(10-10)-oriented Cu1 In1 Y1 surface [P-62m, #189], 19.3 Å film by HISS (remark: doubtful: it includes the strain energy of another functional's geometry) => surface formation energy 1.47 J m-2
WRu5, (10-10) film, about 8 Å thick ({11-20} on the underlying hexagonal axes), with Co for the outermost Ru by r²SCAN => magnetization M 0.71 μB/atom
(010)-oriented Fe2 Pd5 Pt2 surface [C2/m, #12], 3.8 Å film by r²SCAN => magnetization M 1.04 μB/atom
Mg1 Pd4 Sb3 Sr2 [P-4m2, #115], neutral antimony vacancy (5-fold site), 30-atom cell by DFT-LDA => DOS near E$_F$ (about ±0.4 eV) 0.423 states/eV per atom
Sr2Cu [I4/mmm] by GGA-PBEsol => lowest Γ-point phonon frequency excluding acoustic modes (imaginary reported as negative) 63.42 1/cm
perovskite LiNiH$_3$, neutral interstitial boron, 40-atom cell by r²SCAN => greatest distance moved by any host atom 1.211 Å
Al3 Ru6 Ti2 W1 [P-3m1, #164], silver-on-titanium substitution, 1 in 6 by GGA-PBEsol => DOS near E$_F$ (about ±0.4 eV) 0.346 states/eV per atom
Au2 Ca4 Sr1, (001)-oriented slab, about 8 Å thick (on the ordered crystal's own axes), with Y for the outermost Ca by HSE (remark: doubtful: this k-mesh is coarse for a metal) => work function Φ 2.61 eV